Computed values

Crystal & Space group & System & Theory & Bulk modulus [GPa] \\
\hline
Ag$_{4}$EuPd & R3m & - & r2SCAN & 87 \\
YCo4B & P6/mmm & no spin & r2SCAN & 185 \\
Cu3ZnSb2 & P-4m2 & - & r2SCAN & 92 \\
La$_{2}$Sb$_{4}$Zn & I$\bar{4}$m2 & - & r2SCAN & 59 \\